When VZn3Pt5 (Imm2) is calculated with HSE06 hybrid DFT, the D(E) averaged from about 0.4 eV below to about 0.4 eV above E_F is 0.439 states/eV per atom.
When a (100) slab of CaMgSi2P4 (I-4, no. 82) (9.5-Å-thick slab) is calculated with HSE06 hybrid DFT, the conduction band minimum below the vacuum level is 4.48 eV.